DFT results

When Pm-3n W(100) grown on Fm-3m TbTe(100) is calculated with r2SCAN+rVV10, the ideal work of separation (W_sep) is 2.15 J/m2, the minimum atom–atom distance between film and substrate is 2.81 Å and the ΔΦ (W relative to TbTe) is 1.96 eV.
We ran r2SCAN+rVV10 on Fddd TiSi2(010) grown on Cmc21 Zn2PN3(100) (remark: this method failed a lab check: work of separation) and found that its ideal work of separation (W_sep) is 1.87 J/m2.
When Cmcm BaPdS2(110) grown on F-43m ZnS(110) is calculated with r2SCAN+rVV10, the ideal work of separation (W_sep) is 0.54 J/m2, the minimum atom–atom distance between film and substrate is 2.36 Å and the interfacial dipole energy is -1.55 eV.
When P4/nmm ZrS(001) on P6/mmm TaB2(10-12) is calculated with r2SCAN+rVV10, the ideal work of separation (W_sep) is 1.84 J/m2, the minimum atom–atom distance between film and substrate is 2.41 Å and the ΔΦ (ZrS relative to TaB2) is -0.73 eV.
We ran r2SCAN+rVV10 on Cmcm LaRh(010) grown on R-3 Ba2BiSbO6(11-20) (remark: this method failed a lab check: work of separation) and found that its ideal work of separation (W_sep) is 1.87 J/m2.
We ran r2SCAN+rVV10 on P63/mmc SrCuAs(10-10) grown on P42/mnm MnO2(100) and found that its ideal work of separation (W_sep) is 1.90 J/m2, its minimum atom–atom distance between film and substrate is 1.78 Å and its interfacial dipole energy is -3.49 eV.
When P3m1 CuScS2(11-20) grown on Imma MgB7(011) is calculated with r2SCAN+rVV10, the ideal work of separation (W_sep) is 1.91 J/m2, the minimum atom–atom distance between film and substrate is 1.96 Å and the interfacial dipole energy is -0.66 eV.
When I4/mmm Bi2O2Se(103) grown on Imma MgB7(010) is calculated with r2SCAN+rVV10, the ideal work of separation (W_sep) is 2.31 J/m2, the minimum atom–atom distance between film and substrate is 1.41 Å and the interfacial dipole energy is 0.70 eV.
When the interface between Pt(111) and Ta-terminated Ta2N(10−11) is calculated with r2SCAN+rVV10 (remark: this method failed its lab check), the separation work is 5.58 J/m2, the work of adhesion (capped at twice the metal surface energy) is 4.20 J/m2 and the contact angle is 0 degrees.
When Pnma Sb2Se3(101) on Cc Ga2Se3(010) is calculated with r2SCAN+rVV10, the ideal work of separation (W_sep) is 0.29 J/m2, the minimum atom–atom distance between film and substrate is 2.56 Å and the interfacial dipole energy is -0.56 eV.
When Fm-3m Na2O(111) grown on P63/mmc Al5C3N(0001) is calculated with r2SCAN+rVV10, the ideal work of separation (W_sep) is 0.54 J/m2, the minimum atom–atom distance between film and substrate is 1.89 Å and the interfacial dipole energy is -2.51 eV.
We ran r2SCAN+rVV10 on P6/mmm LaCu2(0001) grown on P21/m V2O5(001) (remark: this method failed a lab check: work of separation) and found that its ideal work of separation (W_sep) is 4.57 J/m2.